1. MgAuF6 [R-3]: DFT-HSE06 magnitude of the largest Au magnetic moment within atomic spheres 0.43 μB, magnitude of the largest F magnetic moment within atomic spheres 0.20 μB
2. Co(HSeO3)2·2H2O [P21/c]: DFT-HSE06 magnitude of the largest Co magnetic moment within atomic spheres 2.63 μB
3. Rb2MnBr5 [I4mm]: DFT-HSE06 magnitude of the largest Mn magnetic moment within atomic spheres 3.95 μB
4. Rb3SrNp2O9 [P-3m1]: DFT-HSE06 magnitude of the largest Np magnetic moment within atomic spheres 0.99 μB
5. ZnCoTe3O8 [C2]: DFT-HSE06 magnitude of the largest Co magnetic moment within atomic spheres 2.60 μB
6. NaAg2Cl5 [Cmcm]: DFT-HSE06 magnitude of the largest Ag magnetic moment within atomic spheres 0.37 μB, magnitude of the largest Cl magnetic moment within atomic spheres 0.12 μB
7. K2CrH2F8 [P21/c]: DFT-HSE06 magnitude of the largest Cr magnetic moment within atomic spheres 1.63 μB
8. MnSO3 [P21/c]: DFT-HSE06 magnitude of the largest Mn magnetic moment within atomic spheres 4.28 μB